[ωB97M(2)//PBE0-D3(BJ)] gas-phase reaction Si(NH2)(OMe)3 → Si(OMe)3 + NH2 (remark: not checked against measurements): bond dissociation enthalpy at 298 K = 486.8 kJ/mol
[r²SCAN-D4//PBE0-D3(BJ)] the gas-phase reaction Ba(triaz)2 → Ba(triaz) + triaz, triaz: 1,3-diisopropyltriazenido (remark: not checked against measurements): bond dissociation enthalpy at 298 K = 358.1 kJ/mol
[CCSD(T)//PBE0-D3(BJ)] gas-phase reaction MnF3 → MnF2 + F: bond dissociation enthalpy at 298 K = 294.3 kJ/mol
[ωB97M-V//PBE0-D3(BJ)] gas-phase reaction Ta(nPr)F4 → TaF4 + nPr: bond dissociation enthalpy at 298 K = 275.7 kJ/mol, Gibbs energy of reaction at 298 K and 1 bar = 220 kJ/mol, Gibbs energy of reaction at 500 K and 1 bar = 181 kJ/mol, Gibbs energy of reaction at 700 K and 1 bar = 143 kJ/mol
[CCSD(T)//PBE0-D3(BJ)] gas-phase reaction GeMeCl3 → GeMeCl2 + Cl: bond dissociation enthalpy at 298 K = 392.6 kJ/mol
[r²SCAN-D4//PBE0-D3(BJ)] gas-phase reaction Pt(dmp)2 → Pt(dmp) + dmp, dmp: 3-dimethylaminopropyl (remark: not checked against measurements): bond dissociation enthalpy at 298 K = 396.3 kJ/mol
[ωB97M-V//PBE0-D3(BJ)] gas-phase reaction W(C2H4)(CO)5 → W(CO)5 + C2H4 (remark: this method missed its lab check): bond dissociation enthalpy at 298 K = 144.3 kJ/mol, Gibbs energy of reaction at 298 K and 1 bar = 97 kJ/mol, Gibbs energy of reaction at 500 K and 1 bar = 64 kJ/mol, Gibbs energy of reaction at 700 K and 1 bar = 32 kJ/mol
[r²SCAN-D4//PBE0-D3(BJ)] the gas-phase reaction Hf(MeCp)H3 → Hf(MeCp)H2 + H (remark: not checked against measurements): bond dissociation enthalpy at 298 K = 322.1 kJ/mol
[PBE0-D3(BJ)] the gas-phase reaction V(O)Et3 → V(O)Et2 + Et: bond dissociation enthalpy at 298 K = 186.3 kJ/mol, reaction entropy at 298 K and 1 bar = 164 J/(mol K)
[ωB97M-V//PBE0-D3(BJ)] gas-phase reaction AlCl2(OPh) → AlCl2 + OPh (remark: not checked against measurements): bond dissociation enthalpy at 298 K = 404.4 kJ/mol, Gibbs energy of reaction at 298 K and 1 bar = 354 kJ/mol, Gibbs energy of reaction at 500 K and 1 bar = 318 kJ/mol, Gibbs energy of reaction at 700 K and 1 bar = 281 kJ/mol
[ωB97M-V//PBE0-D3(BJ)] gas-phase reaction B(iBu)3 → B(iBu)2 + iBu (remark: not checked against measurements): bond dissociation enthalpy at 298 K = 424.7 kJ/mol, Gibbs energy of reaction at 298 K and 1 bar = 359 kJ/mol, Gibbs energy of reaction at 500 K and 1 bar = 312 kJ/mol, Gibbs energy of reaction at 700 K and 1 bar = 265 kJ/mol
[ωB97M(2)//PBE0-D3(BJ)] gas-phase reaction Ag(hfac)(PF3) → Ag(hfac) + PF3, hfac: hexafluoroacetylacetonato (remark: not checked against measurements): bond dissociation enthalpy at 298 K = 102.2 kJ/mol